{"compound": "ordered P₄Se₀.₅S₂.₅", "space_group": "C2/m, No. 12", "method": "rev-vdW-DF2", "ΔE_f [eV atom⁻¹]": 0.0}
{"compound": "NiCo2TiO6", "space_group": "R3", "method": "r2SCAN", "ΔE_f [eV atom⁻¹]": -1.8}
{"compound": "In3Ga2As5", "space_group": "P4/mmm", "method": "SCAN+rVV10", "remark": "doubtful: it includes the strain energy of another functional's geometry", "ΔE_f [eV atom⁻¹]": 0.1}
{"compound": "TaMo₃S₅Te₃", "space_group": "P3m1, No. 156", "method": "SCAN+rVV10", "ΔE_f [eV atom⁻¹]": -0.7}
{"compound": "ordered In₀.₇₅Ga₀.₂₅P₀.₇₅As₀.₂₅", "space_group": "Cm, No. 8", "method": "PET-OMAD-S (machine-learned potential)", "ΔE_f [eV atom⁻¹]": -0.2}
{"compound": "Na₂ZnSiTe₄", "space_group": "I4̄, No. 82", "method": "r2SCAN", "ΔE_f [eV atom⁻¹]": -0.6}
{"compound": "TaVCo₄Mo₂ intermetallic", "space_group": "P4̄m2, No. 115", "method": "PET-OMat-S (machine-learned potential)", "ΔE_f [eV atom⁻¹]": 0.1}
{"compound": "ordered BeSn₀.₅Ge₀.₅P₀.₅As₁.₅", "space_group": "P1, No. 1", "method": "PBEsol", "ΔE_f [eV atom⁻¹]": -0.2}